Computed values

[LDA] Mg3S2Se(0 1 0) (Immm, orthorhombic), 13.2 Å thick film: specific surface energy = 0.53 J m-2
[rev-vdW-DF2] MoZn3(1 1 1) (Pm-3m, cubic), 4.4 Å thick film (remark: doubtful: it includes the strain energy of another functional's geometry): specific surface energy = 1.77 J m-2
[MACE-MPA-0 (machine-learned potential)] TaCu5(1 0 1) (P4/mmm, tetragonal), 5.2 Å thick film: specific surface energy = 1.53 J m-2
[LDA] CdHg3S2Te2 (R3m), (11-20) surface, 10.9 Å film (remark: doubtful: it includes the strain energy of another functional's geometry): specific surface energy = 0.23 J m-2
[HSE06] C40 vanadium disilicide(11-20) (P6_222, hexagonal), 9.8 Å thick film (remark: doubtful: it includes the strain energy of another functional's geometry): specific surface energy = 2.43 J m-2
[PBEsol] PtCu2Al2(11-20) (P3m1, trigonal), 8.1 Å thick film: specific surface energy = 1.53 J m-2
[LDA] Sc2ZrO(10-10) (P6_3/mmc, hexagonal), 10.9 Å thick film (remark: doubtful: it includes the strain energy of another functional's geometry): specific surface energy = 1.84 J m-2
[HSE06] Rh5In6 (Immm), (001) surface, 13.6 Å film (remark: doubtful: it includes the strain energy of another functional's geometry): specific surface energy = 1.16 J m-2